First-principles data

According to DFT-PBEsol, copper replacing palladium in Mg4Pd3 in #148 (on 1 of 12 sublattice sites) (remark: doubtful) has a mean density of states in a window of roughly ±0.4 eV centred on E_F of 0.375 states/eV per atom.

According to DFT-PBEsol, HfNi8 in #139 has a stiffness matrix element C13 of 176.8 GPa, a stiffness matrix element C33 of 289.2 GPa, a stiffness matrix element C44 of 122.7 GPa, a largest atomic spin magnetic moment of 0.306 Bohr magnetons, a ν_VRH of 0.319 and a longitudinal sound velocity v_l (polycrystalline) of 5.599 km/s.

According to r2SCAN-L, TaCu2Al in #99 has a mean density of states in a window of roughly ±0.2 eV centred on E_F of 0.366 states/eV per atom and a mean Fermi velocity ⟨v_F⟩ of 5.960 10⁵ m/s.

At the mBEEF level, ZrIrGe in #62 shows a cell volume per atom of 16 Å^3/atom.